Calculated properties

[RuF₃(OH)₂(H₂O)]²⁻(aq), octahedral, one unpaired electron; ωB97M-V/SMD//B3LYP-D4 with no outer waters; intrinsic atomic orbital charge on Ru: 1.41 e; mean intrinsic atomic orbital charge per F ligand: -0.77 e; intrinsic atomic orbital charge on the water ligand: 0.15 e; mean intrinsic atomic orbital charge per hydroxide ligand: -0.63 e; intrinsic atomic orbital charge on the most positive H: 0.432 e; spin population on Ru: 0.88
WO$_2$Cl$_2$ + SiH$_4$ → W(SiH$_3$O)(OH)Cl$_2$ (addition, gas phase); ωB97M-V//ωB97X-D3(BJ); Eckart tunneling factor at the highest transition state (100 °C, singlet path): 4.1; Eckart tunneling factor at the highest transition state (200 °C, singlet path): 2.2; Eckart tunneling factor at the highest transition state (300 °C, singlet path): 1.7; Eckart tunneling factor at the highest transition state (400 °C, singlet path): 1.4
HF$_2$⁻-induced splitting of the Si–N bond of the water-solvated silicon nitride cluster Si(OH)$_3$-N(SiH$_3$)$_2$, 3 additional explicit water molecules, 1 M etchant, associative pathway, not the lowest path found; ωB97M-V/SMD//B3LYP-D4 (remark: this method missed its lab check; ωB97M-V's Si-N barriers are far below those from measured etch rates); Gibbs energy barrier at 25 °C (largest rise from the reactants or any minimum reached first): 69.1 kJ/mol
bare Ru(0001), trihydrido(trimethylamine)aluminium adsorbed, 1.01 nm² cell; transition-state theory on optB88-vdW//r2SCAN+rVV10 (remark: not checked against measurements); Arrhenius activation energy of molecular desorption (250 °C): 3.79 eV; log10 of the rate constant of molecular desorption in s⁻¹ (150 °C): -27.6; log10 of the rate constant of molecular desorption in s⁻¹ (250 °C): -19.0; log10 of the rate constant of molecular desorption in s⁻¹ (350 °C): -13.1; log10 of the rate constant of molecular desorption in s⁻¹ (450 °C): -8.9
Hf(MeCp)2Me(OMe) adsorbed on amorphous SiO2 with 4.1 OH per nm², associative (non-dissociative) adsorption at 0.69 nm⁻²; r2SCAN+rVV10 (remark: one small patch, and a learned potential made the glass; the surface is metastable, as it has a lower form); net Bader charge on the adsorbate: 0.10 e; vacuum level shift on adsorption: -0.42 eV
second transition state in the aqueous cleavage of the Si-O bond of Si(OH)F2-OSiH3 (a cluster model of SiO2) by HO2⁻ (keeping its O-O bond), 3 further explicit waters, etchant at 1 mol/L, associative path; at this point: Si-O forms; ωB97M-V/SMD//B3LYP-D4; Si-O Wiberg bond order (bond to the leaving group): 0.64; intrinsic atomic orbital charge on the central Si: 1.92 e; intrinsic atomic orbital charge on the leaving O: -1.03 e; Si-O Wiberg bond order (forming bond): 0.14
[Zn(C$_3$H$_5$NO$_2$S)(H$_2$O)$_2$] in water, distorted trigonal bipyramidal, singlet, ligand bound by 1 amine N, 1 carboxyl O and 1 thiol S; ligand, in any protonation state: L-cysteinate; B3LYP-D4/C-PCM with no outer waters; bond length from Zn to the ligand's carboxyl O: 2.141 Å; bond length from Zn to the ligand's amine N: 2.160 Å; bond length from Zn to the ligand's thiol S: 2.318 Å; shortest bond length from Zn to water: 2.110 Å; longest bond length from Zn to water: 2.137 Å
Hf$_2$Si$_2$O$_5$N$_2$ with an amorphous structure, reaction Si-N + HF → Si-F + H-N of one molecule with one Si-N bond, one representative scissile bond of 1.7 Å making angles of 122° and 123° at N, first shells: 2 O and 2 N around the attacked Si, 3 Si around the leaving N; r2SCAN on r2SCAN+rVV10 geometries (remark: not checked against measurements; a learned potential made the glass; other bonds change too; the search is unsure in glasses with a metal); energy of the molecule beside the bond before it reacts (relative to the free gas and the empty glass): -0.71 eV
L12 AuCu$_3$; RPBE + Boltzmann transport with electron-phonon scattering (remark: the same calculation in r2SCAN missed its lab check); phonon-limited resistivity at 295 K: 3.32 μΩ cm; electron mean free path at 295 K, as ρλ over the phonon-limited resistivity: 28.1 nm
a free-standing (111) film of 5 cation layers cut from cubic (Fm-3m) HfO2, at -3% biaxial strain, bare, held to its symmetry; r2SCAN+rVV10 (remark: not checked against measurements; keeps its phase only while its symmetry is held); surface energy (mean of both faces, relative to the equally strained crystal): 1.03 J/m²; energy relative to the bulk monoclinic (P21/c) phase without strain: 535.5 meV per cation; energy above the lowest structure found for this film: 34 meV per cation; magnitude of the difference between its faces' vacuum levels: 0.00 eV
dissociative attachment of a free electron to SbO$_2$Cl (gas phase, products SbOCl⁻ and O); B2GP-PLYP-D3(BJ)//ωB97X-D3(BJ) (remark: not checked against measurements); thermochemical threshold energy at 0 K: 0.28 eV
gas-phase dissociative ionization e⁻ + MgH(OiPr) → MgH⁺ + OiPr + 2 e⁻; PBE0-D3(BJ)//ωB97X-D3(BJ) (remark: not checked against measurements); thermochemical threshold energy at 0 K: 11.00 eV
gaseous MoOCl(NEt2), name: chloro(diethylamido)oxomolybdenum; ωB97M-V without VV10//ωB97X-D3(BJ) (remark: not checked against measurements; a ground state's spin is unsure); mean static electronic polarizability: 17.4 Å³
unsupported ultrathin film of rutile-phase GeO$_2$ (P42/mnm) consisting of 6 cation planes parallel to (101), ε$_{xx}$ = ε$_{yy}$ = -2%, clean slab; one-shot HSE06 on r2SCAN+rVV10 orbitals and geometries (remark: not checked against measurements); surface energy (mean of both faces, relative to the equally strained crystal): 1.60 J/m²; energy relative to the bulk rutile (P42/mnm) phase without strain: 403.2 meV per cation; energy of the equally strained crystal that it was cut from relative to the bulk rutile (P42/mnm) phase without strain: 32.4 meV per cation
Ti incorporated at one Si lattice site lying 2.1 Å under the mixed Ru/Si termination of CsCl-type RuSi(110); rev-vdW-DF2 (remark: this method missed its lab check on pure metals); substitution energy (Ti taken from solid Ti, Si returned to solid Si): -1.10 eV; segregation energy (from the like site 4.2 Å deep, negative if this site is favored): -0.11 eV
hexagonal wurtzite GaN having Zn on 6.25% of its cation sites and compensating vacancies on 2.08% of its N sites, fully relaxed, single Ga$_{45}$Zn$_3$N$_{47}$ SQS, single domain; r2SCAN+rVV10 (remark: not checked against measurements); elastic constant C11: 335 GPa; elastic constant C12: 131 GPa; elastic constant C13: 95 GPa; elastic constant C33: 373 GPa; elastic constant C44: 87 GPa
polar orthorhombic (Pca21) ZrO$_2$ with Ge on 6.25% of the cation sites, (111) epitaxial film, biaxial strain of -2%, alloy modelled by one Zr$_{30}$Ge$_2$O$_{64}$ SQS, spatially uniform switching by oxygen transit through the metal planes, via Pbcm; DFT (PBEsol) (remark: the same calculation in r2SCAN+rVV10 missed its lab check; real films switch at far lower fields); intrinsic coercive field from the path's steepest slope (forward): 14.6 MV/cm; intrinsic coercive field from the path's steepest slope (backward): 15.2 MV/cm
α-gallium oxide, Cl$_{\mathrm{i}}$; DD-RSH-CAM; distance from the Cl atom to its nearest neighbour, O (charge +5): 1.48 Å; distance from the Cl atom to its nearest neighbour, Ga (charge +1): 2.21 Å
amorphous Ga-Zn-O with Ga:Zn = 2:1, Ga atom (neighbours O at 1.83, 1.85 and 1.89 Å; H at 1.57 Å; nearest metal Ga at 3.00 Å; 1.57 Å from the defect) at an O vacancy holding one H (charge +1; as H on metal; the missing O was bonded to 2 Ga and 2 Zn; nearest metals Ga at 1.8 Å, Zn at 2.1 Å, Ga at 2.4 Å, Zn at 2.6 Å and Ga at 3.4 Å); HSE06 on r2SCAN geometries (remark: such values missed their lab check; a learned potential made the glass; the sign means little, as η is near 1); quadrupole coupling C_Q of ⁷¹Ga: -21.5 MHz; field-gradient asymmetry η: 0.98
H interstitial in amorphous In-Zn-O (In:Zn = 1:2), averaged over all O with 1 In and 3 Zn nearest neighbours; DFT (r2SCAN) (remark: a learned potential made the glass; not checked against measurements); energy relative to the average O site (charge +1): -0.02 eV
CHCHCHCHCH(a) → CHCHCHCHC(a) + H(a) on the Co(0001) facet; r2SCAN+rVV10//rev-vdW-DF2 (remark: not checked against measurements); reaction energy (each species adsorbed separately): 0.11 eV
amorphous InGaZnO4 with 6.9 OH per nm², C atom (in C4H10Al; bonded to 2 H, C and Al; C-C 1.54 Å, C-Al 2.01 Å) of reacted AlEt3 (split into C4H10Al (on O) and C2H5 (on Ga)), coverage 0.86 per nm²; PBEsol ΔSCF on r2SCAN+rVV10 geometries (remark: not checked against measurements; one small patch, and a learned potential made the glass; the surface is metastable, as it has a lower form; other products may be lower); core-level C 1s binding-energy shift (relative to C bonded to 2 H, C and Al in gaseous AlEt3): -1.11 eV
hafnium silicate in I4$_1$/amd, no. 141, Vac$_{\mathrm{O}}$, charge +2, atom: Hf with 7 O at 1.99 to 2.27 Å, 2.3 Å from the defect; DFT (r2SCAN); Bader charge of Hf (ground state): 2.70 e; change in the Bader charge of Hf (from the perfect crystal): -0.04 e
Si(100)-(2×1):H with H–Si–Si–H dimers, Hf atom (in C9H17HfN2; bonded to 2 N and 5 C, and to Si of the surface) of the adsorbed product of the step Si-H* + HfCp(NMe2)3 → Si-Hf(C5H5)(NMe2)2* + HNMe2, surface coverage 0.85 nm⁻²; PBEsol ΔSCF on r2SCAN+rVV10 geometries (remark: not checked against measurements; the product may have lower forms; less sure for a transition metal in a compound); core-level Hf 4f7/2 binding-energy shift (relative to Hf bonded to 3 N and 5 C in gaseous HfCp(NMe2)3): -0.07 eV